Computed values

At the harmonic transition-state theory on r2SCAN+rVV10//rev-vdW-DF2 level, the splitting of surface-bound NH3 into surface-bound NH2 and one hydrogen adatom on ruthenium (0001) precovered with methylcyclopentadienyl at an areal density of 1.9 nm⁻² (supercell area of 1.59 nm²) (remark: the same calculation in rev-vdW-DF2 missed its lab check on clean surfaces' barriers; any barrier to entering the layer is left out) shows a decadic logarithm of the reactive sticking coefficient at 300 °C in the absence of blocking by the layer of -2.8.
According to harmonic transition-state theory on r2SCAN+rVV10//rev-vdW-DF2, the reaction Rh(hfac)(CO)2* → Rh(CF3C(O)CC(CF3)O)(CO)2* + H* on Rh(111) precovered with 10.2 Si per nm² (1.57 nm² cell, hfac: hexafluoroacetylacetonate) (remark: the same calculation in rev-vdW-DF2 missed its lab check on clean surfaces' barriers; the barrier may be too high, as the path starts above the reactants' lowest state; the surface itself rearranges; the slab's lower magnetic state isn't used; may be too fast, as any rise to the separated fragments isn't counted) has a log10 of the reaction probability per incident gas molecule at 300 °C of 0.0.
According to harmonic transition-state theory on rev-vdW-DF2, the reaction NiCp2* → Ni(cyclo[CCHCHCHCH])(Cp)* + H* on Ni/Si-terminated NiSi(111) precovered with 2.6 N(CH3)2 per nm² (supercell area of 1.54 nm²) (remark: this method missed its lab check on clean surfaces' barriers; any barrier to entering the layer is left out; may be too fast, as any rise to the separated fragments isn't counted) has a decadic logarithm of the reactive sticking coefficient at 300 °C in the absence of blocking by the layer of -0.8.
At the harmonic transition-state theory on RPBE//rev-vdW-DF2 level, dissociation of adsorbed SiCl4 into SiCl3* and Cl* on Si-terminated MoSi2(112) (tetragonal phase) bearing 8.1 CO per nm² (supercell area of 1.24 nm²) (remark: the layer has a lower arrangement that the search missed; the surface itself rearranges; counts from the reactant's rearranged layer; the top may be too high, as its layer is in a higher form than the reactant's; may include a further rebuilding of the surface; may be too fast, as any rise to the separated fragments isn't counted) shows a decadic logarithm of the reactive sticking coefficient at 300 °C in the absence of blocking by the layer of -19.9.
According to harmonic transition-state theory on rev-vdW-DF2, the reaction Ir(MeCp)(chd)* → Ir(cyclo[C(CH2)CHCHCHCH])(chd)* + H* on Ir(211) precovered with 7.7 O per nm² (1.82 nm² cell, chd: 1,3-cyclohexadiene) (remark: this method missed its lab check on clean surfaces' barriers; may be too fast, as any rise to the separated fragments isn't counted) has a decadic logarithm of the reactive sticking coefficient at 300 °C in the absence of blocking by the layer of 0.0.
According to harmonic transition-state theory on RPBE//rev-vdW-DF2, N2H4* → NH2NH* + H* on Mo(110) precovered with 12.5 CO/nm² (supercell area of 1.12 nm²) (remark: any barrier to entering the layer is left out) has a decadic logarithm of the reactive sticking coefficient at 300 °C in the absence of blocking by the layer of -18.2.
According to harmonic transition-state theory on optB88-vdW//rev-vdW-DF2, the reaction SiH3N(CH3)2* → SiH2N(CH3)2* + H* on Si-terminated Mo3Si(110) precovered with 17.7 Mo per nm² (1.35 nm² cell) (remark: the same calculation in rev-vdW-DF2 missed its lab check on clean surfaces' barriers; the saddle is mainly another motion than the bond's breaking; may be too fast, as any rise to the separated fragments isn't counted) has a log10 of the reaction probability per incident gas molecule at 300 °C of 0.0.
According to harmonic transition-state theory on rev-vdW-DF2, the reaction Ti(CH3)2Cp2* → Ti(CH3)2(Cp)* + (Cp)* on Si-terminated C54-TiSi2(111) precovered with 8.8 Si per nm² (supercell area of 1.82 nm²) (remark: this method missed its lab check on clean surfaces' barriers; the search may have missed a lower arrangement of the layer; may be too fast, as any rise to the separated fragments isn't counted) has a log10 of the reaction probability per incident gas molecule at 300 °C of -9.8.